Simulation summary

Within sX-LDA, RhCu2Al4 [Cmmm] is found to have a calculated band gap of 0.0 eV.

Pt2Ni4Al3Ge3 [I4/mmm] was studied in MS-B86bl, where its calculated band gap equals 0.0 eV.

Within DD-r2SCANH, ScOBr [Imma] is found to have a calculated band gap of 6.0 eV.

Within r2SCAN+D3(BJ), AlSiS [R-3m] (-0.75% biaxial strain in the (0001) plane) is found to have a calculated band gap of 1.0 eV.

Within HSE06, N6Ti2VZr3 [P-3m1] is found to have a calculated band gap of 0.0 eV.

IrMg6Pd2 [P-3m1] was studied in LAK, where its calculated band gap equals 0.0 eV.

Within SCAN, Sc2NO [C2/m] is found to have a calculated band gap of 0.0 eV.

ordered Cs0.75Rb0.25O [C2] was studied in r2SCAN, where its calculated band gap equals 2.3 eV.